Computed values

## a-Al2O3 with a surface OH coverage of 7.2 per nm², reaction O-H* + Ru(chd)(CO)3 → O-Ru(CO)3(chd·H)* (Ru(chd)(CO)3 = tricarbonyl(1,3-cyclohexadiene)ruthenium), 1.11 nm² surface unit cell
r2SCAN+rVV10 results
remark: this method missed its lab check on barriers; a lower path may exist; one patch of a glass that a learned potential made; the slab has a lower form
reaction barrier from the adsorbed state: 1.99 eV
saddle-point energy relative to the isolated reactants: 1.05 eV

## amorphous-phase Ga2O3, Ga atom (neighbours O at 1.87, 1.89, 1.94, 1.98 and 2.17 Å; nearest metal Ga at 2.83 Å; 1.9 Å from the defect) at an O vacancy (charge +1; the missing O was bonded to 3 Ga; nearest metals Ga at 1.8 Å, Ga at 1.9 Å, Ga at 2.2 Å, Ga at 3.4 Å and Ga at 3.5 Å)
HSE06 on r2SCAN geometries results
remark: a learned potential made the glass; this form is never the stable one in HSE06
s-orbital spin population in the atom's PAW sphere: 0.009 electrons
p-orbital spin population in the atom's PAW sphere: 0.016 electrons
d spin density integrated over the atom's PAW sphere: 0.009 electrons

## Ru(0001) whose terrace holds 1.0 Cl atoms per nm², etch step *RuO + *Cl → RuOCl(g) (the Ru is an adatom, and takes Cl from the terrace), surface unit cell of 1.01 nm²
r2SCAN+rVV10 results
remark: not checked against measurements; a structure isn't fully relaxed
energy of reaction forming the adsorbed product, lowest-energy structure found: -0.08 eV

## bilayer of MoSSe (S-Mo-Se from the bottom) on MoSSe (Se-Mo-S from the bottom) midway between AbA BcB and AbA CaC stacking, bottom-up stacking notation, uppercase anions, clamped-ion calculation with symmetric dual-gate doping and 300 K carriers
rev-vdW-DF2 results
remark: not checked against measurements
electronic free energy relative to AbA BcB stacking at a hole density of 3×10¹³ cm⁻²: 19.11 meV per unit cell
electronic free energy relative to AbA BcB stacking at a hole density of 1×10¹³ cm⁻²: 18.29 meV per unit cell
electronic free energy relative to AbA BcB stacking at a hole density of 0.3×10¹³ cm⁻²: 17.92 meV per unit cell
electronic free energy relative to AbA BcB stacking with no carriers: 17.75 meV per unit cell
Fel − Fel(AbA BcB) at 0.3×10¹³ electrons per cm²: 17.77 meV per unit cell
Fel − Fel(AbA BcB) at 1×10¹³ electrons per cm²: 17.80 meV per unit cell

## the aqueous equilibrium [Ge(HO2)(OH)4]⁻ + H2O2 ⇌ [Ge(HO2)2(OH)3]⁻ + H2O, ligand, in any protonation state: peroxide
PBE0-D3(BJ)/SMD//B3LYP-D4 with 12 explicit outer waters results
remark: not checked against measurements, and ωB97M-V/SMD's mean absolute error on binding constants is 1.8 log units
log10(Keq) at T = 25 °C: 0.8

## Langmuir–Hinshelwood reaction IrCl3* + SiCl3* → IrCl2* + SiCl4* on the Si termination of IrSi(011) (axis convention b < a < c)
RPBE//rev-vdW-DF2 results
remark: this method puts whole depositions too far uphill; a bond is so stretched that an adsorbate may be little more than its pieces
ΔE of reaction with adsorbates at infinite separation: 0.28 eV

## Si0.5Ge0.5(100)-(2×1), with one Cl on each dimer atom, after adsorbing 6.5 O per nm², removal of one surface atom as SiO(g), 1.23 nm² cell
rev-vdW-DF2//r2SCAN+rVV10 results
remark: not checked against measurements; a rebuilt layer, which a real surface needn't reach; an upper bound; one random arrangement of the alloy
removal energy at the easiest site found, with any ligands taken from the surface: 3.42 eV

## tungsten (110) (clean starting surface, added chlorine coverage 1.2 nm⁻²), recoil ejection of Cl from the surface, topmost Cl, bonded to 3 W atoms of the slab, initial velocity along the outward normal, 0.85 nm² supercell, T = 0 K
r2SCAN+rVV10 on r2SCAN geometries results
remark: the same calculation in r2SCAN missed its lab check on differences between elements' cohesive energies
neutral Cl removal energy at frozen geometry: 4.43 eV